Simulation summary

Task: estimate the r²SCAN result for Ti₄C₃O [R3̄m] (element: C).
Answer: average C 1s screening shift -1.27 eV